DFT results

| Formula | System | Functional | Remark | Tensile (+) or compressive (−) surface stress along the cell's 5.13 Å axis [N/m] | Diagonal component of the surface stress tensor perpendicular to the 5.13 Å lattice vector (tension taken as positive) [N/m] | Magnitude of the shear component of the surface stress along the 5.13 Å axis [N/m] |
|---|---|---|---|---|---|---|
| substrate-free ZrO₂ film 12 cation layers thick, cut parallel to the (001) plane of the monoclinic P21/c crystal | unpassivated | r2SCAN+rVV10 | not checked against measurements | 2.84 | 4.30 | 5.23 |